| compound | space group | case | theory | remark | ⁹¹Zr quadrupole coupling constant CQ [MHz] | ∫(ρ↑ − ρ↓) dV over the atom's Voronoi cell [electrons] |
|---|---|---|---|---|---|---|
| monoclinic zirconium(IV) oxide | P2₁/c | Cl replacing O complexed with N replacing O, charge +1, spin 1/2, on the O site with 3 Zr at a mean 2.09 Å and the O site with 3 Zr at a mean 2.09 Å, about C1 symmetry, nucleus: Zr with 6 O at 2.06 to 2.30 Å and 1 N at 2.16 Å, 2.16 Å from the atom with the most spin | PBEsol on HSE06 geometries | this charge is never the stable one | -23.1 | 0.009 |